| crystal | space group | experimental value | functional | linear birefringence | index of refraction (n) |
|---|---|---|---|---|---|
| magnesium beryllium telluride (MgBeTe2) | I-42d, #122 | - | HSE06, of the electrons alone, at long wavelengths | 0.017 | 2.439 |
| potassium gallium germanide (KGaGe) | P6_3/mmc, #194 | - | r2SCAN, of the electrons alone, at long wavelengths | 2.534 | 4.118 |
| Na2SiO3 | Cmc21 | refractive index = 1.52 (298 K, solid) | HSE06, of the electrons alone, at long wavelengths | 0.017 | 1.505 |